DFT results

Ag2SnTe2 [#164] by r2SCAN+rVV10 → mass density 7.21 g cm⁻³, E_coh 3.09 eV atom⁻¹
GdNi2 [#227] by DFT (PBE) → formation energy per atom -0.41 eV atom⁻¹
beryllium tetrafluoroborate [#122] by G0W0 from r2SCAN, before the exciton → theoretical fundamental gap from G0W0 without electron–hole interaction 14.52 eV
Rb5Sc3Mo2Se10 [C2/m] by r2SCAN+rVV10 (remark: the magnetic order is undecided) → largest site-resolved magnetic moment 2.15 Bohr magnetons, μ_0M_s 0.00 T, lowest energy among non-FM spin configurations, referenced to FM 0.0 meV per magnetic atom
Mn2Ge [#164] by DFT (PBE) → net spin moment 0.06 μB/atom
Cs2BiAuF6 [Fm-3m] by DD-r2SCANH with spin-orbit coupling → bandgap difference (lowest direct − fundamental, DD-r2SCANH) 0.80 eV
Cs2AgCuO2 [C2/m] by r2SCANh → theoretical band gap Eg 2.11 eV
pseudobrookite ferric titanate by r2SCAN+U → net spin moment 0.00 μB/atom
Tl2RaBaO5 [#9] by r2SCAN meta-GGA → cell volume per atom 18.8 Å3/atom
NaNiRuF6 [#149] by r2SCAN+rVV10 → cell volume per atom 11.5 Å3/atom
lithium tetrafluoronickelate(II) [#74] by DFT (PBE) → net spin moment 0.00 μB/atom
KAlF4 [P4/mbm] by DD-r2SCANH → bandgap difference (lowest direct − fundamental, DD-r2SCANH) 0.04 eV
NiOsSi [P-62m] by r2SCAN meta-GGA → formation energy per atom -0.17 eV atom⁻¹
FeClF2 [#136] by r2SCAN meta-GGA → net spin moment 0.00 μB/atom
Ac2BeSiO6 [#225] by r2SCAN meta-GGA → cell volume per atom 10.9 Å3/atom
CoPd [R-3m] by r2SCAN meta-GGA → cell volume per atom 13.1 Å3/atom